First-principles data

We ran HSE06 on r2SCAN geometries on an O atom (bonded to 1 Ga and 2 Zn at 1.84 to 2.01 Å) in amorphous multicomponent oxide with In, Ga and Zn cations in a mole ratio of 1:1:4 (quenched structure 5, no defects) (remark: such values missed their lab check; a learned potential made the glass) and found that its nuclear quadrupole coupling constant C_Q of ¹⁷O is 5.40 MHz.
We ran DFT (PBEsol) on the band of the symmetric Si-O stretch of OH bonded to Si (one mode per cell) at the reacting site before the step O-H* + (O)2Hf(C5H5)(NMe2)* → (O)3Hf(C5H5)* + HNMe2 (earlier: HfCp(NMe2)3 binds at O-H and loses NMe2 as HNMe2, then the grafted group loses NMe2 as HNMe2 to another O-H) on a-SiO<sub>2</sub> with 4.1 surface OH sites per nm² (computational cell 1.5 nm² in area) (remark: not checked against measurements; one small patch, and a learned potential made the glass; rough, from few k-points) and found that its infrared intensity per cell, sum of the two in-plane polarizations is 16 km/mol.
We ran rev-vdW-DF2 on substitutional Ir at a top-layer Al site of the Al-terminated Al<sub>3</sub>Ti(110) surface (remark: this method missed its lab check on pure metals) and found that its substitution energy E<sub>sub</sub> (Ir on the Al site, elemental solid reference states) is -0.06 eV and its segregation energy ΔE<sub>seg</sub> referenced to a like site 5.4 Å beneath the surface (negative values favour this site) is 0.37 eV.
We ran r2SCAN+rVV10 on EtOH adsorbed on bare tetragonal SrTiO3(001), SrO-ended (coverage 0.83 per nm², reacted: split into C2H5O (on Sr) and H (on O), 1 O-H bond opened) (remark: the real surface's reconstruction is left out) and found that its QTAIM net charge on the adsorbate's original atoms is -0.22 e and its adsorption-induced vacuum level shift is 0.50 eV.
We ran rev-vdW-DF2//r2SCAN+rVV10 on the reaction GeH3* → GeH2* + H* (decomposition of an adsorbed fragment; the group's H moves to a surface Ge atom that is three or more bonds from its site) at the two atoms of one dimer (Ge-GeH3 and Ge-H) on otherwise clean Ge(001)-2×1 under −1.5% in-plane strain (slab model with a 2.48 nm² lateral cell) (remark: r2SCAN+rVV10 missed its lab check on barriers; a lower path may exist) and found that its forward activation energy is 1.08 eV and its reverse barrier is 0.57 eV.
We ran DFT (r2SCAN) on the (N<sub>i</sub>–V<sub>Al</sub>) defect complex in zirconium trialuminide (I4/mmm) (vacancy on the 4d Al site, in a hole beside the vacant site, D023 structure) (remark: not checked against measurements) and found that its formation energy above that of the most favorable N site, at the Al-rich extreme where the formation energy of a native defect falls to zero is 2.27 eV, its formation energy above that of the most favorable N site, at the Zr-rich extreme where the formation energy of a native defect falls to zero is 0.53 eV and its relative formation energy of N (most stable site = 0) at chemical potentials midway between the two limits is 1.00 eV.
When co-substituted antipolar Pbca-ZrO<sub>2</sub> with Y at a cation fraction of 3.12% and H at an anion fraction of 1.56% (fully relaxed, single Zr<sub>31</sub>YO<sub>63</sub>H SQS) is calculated with r2SCAN+rVV10, the cell volume per cation is 33.78 Å3.
We ran LDA on r2SCAN+rVV10 geometries on a slab model of the orthorhombic Pca21 HfO<sub>2</sub> (100) surface (free-standing, 6 cation layers) (clean 1×2 slab, polar direction c, 1 V_O and 2 substitutional Nd on Hf sites per 51 Å² cell, dopants in cation layer 2 (surface = 1)) (remark: not checked against measurements; the doped film is only metastable) and found that its Nd incorporation energy from hexagonal Nd<sub>2</sub>O<sub>3</sub> with monoclinic HfO<sub>2</sub> formed is 0.509 eV per Nd and its change in E<sub>vac</sub>(dopant side) − E<sub>vac</sub>(far side) due to doping is -0.89 eV.
We ran HSE06 on r2SCAN+rVV10 geometries on orthorhombic antipolar ZrO<sub>2</sub> (space group No. 61, Pbca) containing lanthanum on 6.25% and vanadium on 6.25% of its cation sites (fully relaxed, single Zr<sub>28</sub>La<sub>2</sub>V<sub>2</sub>O<sub>64</sub> SQS) (remark: not checked against measurements) and found that its relative energy with respect to the monoclinic phase is 72.6 meV per formula unit.
We ran ωB97M-V//ωB97X-D3(BJ) on gaseous PtMe3(NH2) (name: amidotrimethylplatinum) (remark: not checked against measurements) and found that its vertical ionisation energy (VIE) is 8.35 eV, its adiabatic IP is 7.64 eV, its EA_v is 0.32 eV and its adiabatic EA is 1.56 eV.
When intact adsorbed BF3 on ZrO<sub>2</sub>(-111) (monoclinic, hydroxylated, bridging OH at 4.5 nm⁻²) (θ = 0.75 nm⁻²) is calculated with r2SCAN on r2SCAN+rVV10 geometries (remark: a bond of the surface opens), the vacuum level with the adsorbate relative to that of the adsorbate-free surface is 0.33 eV.
When the (Cu<sub>Ga</sub>–Ga<sub>As</sub>) defect complex in gallium arsenide (charge -2, atom: Ga with 3 Ga at 2.40 Å and 1 Cu at 2.66 Å, part of the defect) is calculated with HSE06 ΔSCF on r2SCAN geometries (remark: such values missed their lab check, which had only other elements; one k-point can split like atoms by about 0.3 eV), the Ga 2p BE shift vs. pristine crystal is -1.36 eV.
We ran CCSD(T)//ωB97X-D3(BJ) on gaseous SiI(NMe2)2 (name: bis(dimethylamido)iodosilicon) (remark: not checked against measurements) and found that its vertical ionisation energy (VIE) is 6.88 eV, its adiabatic IP is 5.71 eV, its EA_v is 0.96 eV, its adiabatic EA is 2.03 eV and its negative-ion vertical detachment energy is 2.84 eV.
We ran harmonic transition-state theory on RPBE//rev-vdW-DF2 on the reaction CCCHCO* → CCHCC* + O* on Ir(100) and found that its decadic logarithm of the forward rate coefficient in s⁻¹ at 200 °C is -3.1, its decadic logarithm of the forward rate coefficient in s⁻¹ at 300 °C is -0.5, its decadic logarithm of the forward rate coefficient in s⁻¹ at 400 °C is 1.4 and its log10(k<sub>rev</sub>/s⁻¹) at 300 °C, per site at unit coverages is 4.2.
When a surface Al atom (bonded to 3 N, and to Cl of the adsorbate; 1.7 Å below the adsorbate-free surface's top heavy atom; one of 3 alike) beside intact adsorbed SiCl4 on partially F-terminated AlN(0001) (three F to every four top Al atoms) (θ = 1.00 nm⁻²) is calculated with HSE06 ΔSCF on r2SCAN+rVV10 geometries (remark: its lab check passed, but had no case like this; the slab has an unscreened polarization field; the slab's own field lowers the top's lines by roughly 0.55 eV against the substrate's; at best metastable, as a reacted form is lower; a bond of the surface opens), the ΔBE(Al 2p3/2) vs. the substrate peak is 0.52 eV.
We ran HSE06 (partly with r2SCAN force constants) + T-matrix and Boltzmann transport on Co on In's site in zinc-blende InAs (F-43m) (charge -1, 3 unpaired electrons, no free-carrier scattering, 1e20 defects/cm³) (remark: the same calculation in r2SCAN missed its lab check on dopants that give free carriers; the defect's scattering is probably a little low; leaves out scattering by the defect's spin or reorientation) and found that its mean defect-induced phonon scattering rate at 0.5 THz is 0.041 ns⁻¹, its mean defect-induced phonon scattering rate at 1 THz is 0.91 ns⁻¹, its mean defect-induced phonon scattering rate at 1.5 THz is 11 ns⁻¹ and its mean defect-induced phonon scattering rate at 2 THz is 50 ns⁻¹.
When a Zn atom (bonded to 5 O; 2.54 Å from the defect) at interstitial H (charge +1; as a hydroxyl; nearest metals Zn at 2.5 Å, Zn at 2.5 Å, Zn at 2.5 Å, In at 2.7 Å and In at 2.8 Å) in amorphous InZnO_x (In/Zn = 1/1) is calculated with DFT (r2SCAN) (remark: such values missed their lab check; a learned potential made the glass; includes a lasting rearrangement of the glass), the ⁶⁷Zn NQCC (C_Q) is -21.9 MHz and the η (EFG) is 0.38.
We ran r2SCAN+rVV10 on the etch step (*Si)3CH + NF2(g) → (*Si)3C• + NHF2(g) (NF2• taking H) on SiC (4H polytype, (000-1) surface, each top C singly H-terminated) (simulation box with 0.98 nm² in-plane area) (remark: not checked against measurements; on the hexagonally stacked one of this polytype's two terraces) and found that its reactant adsorption energy (negative if bound) is -0.14 eV and its overall reaction energy (isolated reactants to isolated products) is 1.14 eV.
We ran r2SCAN on HSE06 geometries on a Cd<sub>C</sub> center in diamond (carbon) (charge -1, spin 1/2, about C3v symmetry, nucleus: C with 4 C at 1.54 to 1.57 Å, 4.7 Å from the atom with the most spin, mean of 3 alike) (remark: in a test radical the isotropic part was over 25% off the all-electron value) and found that its A<sub>iso</sub>(¹³C) is 5.49 MHz and its dipolar part of the ¹³C hyperfine interaction, (A∥ − A<sub>iso</sub>)/2 is 0.46 MHz.
We ran HSE06 on r2SCAN geometries on an In atom (bonded to 5 O; 2.81 Å from the defect) at an O vacancy with one H 3.7 Å away (charge -1; as H on metal; the missing O was bonded to 3 In; the metals nearest to the vacant site are In at 1.9 Å, In at 2.0 Å, In at 2.4 Å, In at 2.7 Å and Zn at 4.0 Å) in amorphous InZnO_x (In/Zn = 5/1) (remark: such values missed their lab check, which had only other elements; a learned potential made the glass; the structure isn't a minimum in HSE06; it may ionize in a larger cell; metals trap two of the electrons, and in HSE06 such forms are almost never as stable as charge +1) and found that its ¹¹⁵In nuclear quadrupole coupling constant (C_Q) is 252 MHz.
When Ti substituting for Sc at the Σ11 (113)[1-10] symmetric tilt grain boundary in L12 Al3Sc (0.9 solute atoms per nm²) is calculated with PBEsol + Landauer transport (remark: the same calculation in r2SCAN missed its lab check on pure metals' clean boundaries; may not be converged), the ΔRA relative to the clean boundary is -0.010 fΩ m², the Sharvin-corrected specific resistance is 1.71 fΩ m², the mean reflection coefficient for electrons is 49.5 % and the G/A (Landauer) is 0.2902 ×10¹⁵ S/m².
When the (C<sub>B</sub>–C<sub>N</sub>) defect complex in h-boron nitride (P6<sub>3</sub>/mmc) (at the measured lattice, charge -1, spin 1/2, about C2v symmetry, nucleus: N with 1 C at 1.42 Å and 2 B at 1.44 to 1.46 Å, 1.42 Å from the atom with the most spin, mean of 2 alike) is calculated with PBEsol on HSE06 geometries, the isotropic ¹⁴N hfcc is -4.57 MHz, the axial part b of the ¹⁴N hyperfine interaction (A∥ = a<sub>iso</sub> + 2b) is 0.14 MHz, the e²Qq/h (¹⁴N) is 1.71 MHz and the ∫(ρ↑ − ρ↓) dV over the atom's Voronoi cell is 0.012 electrons.
We ran transition-state theory on rev-vdW-DF2//r2SCAN+rVV10 on the reaction O-InMe2* + N2O → O-InMe(OMe)* + N2 (oxidant's insertion; following O-H* + InMe3 → O-InMe2* + CH4; the grafted In is bonded to one O and one OH of the surface) on hydroxylated bixbyite In<sub>2</sub>O<sub>3</sub>(111), with 3.4 bridging OH per nm² (simulation box cross-sectional area: 1.78 nm2) (remark: not checked against measurements) and found that its log10 of the number of barrier crossings per second per free site from the gas at 1 Torr and 100 °C is -18.0, its log10 of the number of barrier crossings per second per free site from the gas at 1 Torr and 200 °C is -13.5, its log10 of the number of barrier crossings per second per free site from the gas at 1 Torr and 300 °C is -10.5, its log10 of the number of barrier crossings per second per free site from the gas at 1 Torr and 400 °C is -8.4, its log10 surface reaction rate constant (s⁻¹, from the adsorbed state, 100 °C) is -11.1 and its log10 surface reaction rate constant (s⁻¹, from the adsorbed state, 200 °C) is -5.9.
When the elementary step CH<sub>2</sub>CH<sub>2</sub>N(CH<sub>2</sub>)CH<sub>2</sub>* + * → CH<sub>2</sub>CH<sub>2</sub>NCH<sub>2</sub>* + CH<sub>2</sub>* on Al-terminated Ni<sub>2</sub>Al<sub>3</sub>(10-11) is calculated with r2SCAN+rVV10//rev-vdW-DF2 (remark: the same calculation in rev-vdW-DF2 missed its lab check), the reaction barrier measured from the adsorbed reactant is 1.70 eV.